Simulation summary

We ran DFT-r2SCAN on CaNaO₆WY (P2₁, #4) and found that its volume is 13 Å³/atom.
When Ag2AlBS4 (I-4) is calculated with DFT-r2SCAN, the lattice thermal conductivity in its best direction at 300 K by the Boltzmann equation in r2SCAN is 1.28 W/(m K).